Calculated properties

Crystal; Space group; System; Method; Remark; Result
wurtzite ZnO; P63mc; Cu on Zn's site next to N on O's site, charge +3, spin 1/2, about Cs symmetry, nucleus: O with 4 Zn at 1.91 to 2.10 Å, 4.01 Å from the atom with the most spin; hybrid DFT (HSE06); may be spin-contaminated; "principal ¹⁷O hyperfine value (smallest in size) 5.80 MHz; principal ¹⁷O hyperfine value (middle in size) 6.18 MHz; principal ¹⁷O hyperfine value (largest in size) 13.4 MHz; core-polarization part of the isotropic ¹⁷O hyperfine coupling -1.84 MHz"
a free-standing (001) film of 6 cation layers cut from antipolar orthorhombic (Pbca) ZrO2; -; indexed on a 10.1 × 5.3 × 5.1 Å cell, bare, doped with 1 La for Zr and 1 interstitial H per 53 Å² cell, dopants in the outermost cation layer; r2SCAN on r2SCAN+rVV10 geometries; "not checked against measurements; includes a lasting rearrangement of the host"; "solution energy (taking up hexagonal La2O3 and H2O and giving off monoclinic ZrO2) -2.186 eV per La; change on doping in the vacuum-level step (face near the dopants minus far face) -0.37 eV"